Computed values

formula  symmetry  system  functional  remark  γ_surf [J/m2]
BaPdSr₂  Cmcm, #63  (0 0 1) surface, 5.2 Å film  DFT (r2SCAN)  -  0.4
LaTe₄Tl₅  C2/m, #12  (1 0 0) surface, 9.9 Å film  DFT-PBEsol  -  0.1
CdZn2STe2  P3m1  (11-20) surface, 8.5 Å film  DFT (LDA)  doubtful: it includes the strain energy of another functional's geometry  0.4
Pb₅S₆Sn  C2/m, #12  (0 1 0) surface, 18.7 Å film  DFT (r2SCAN)  -  0.4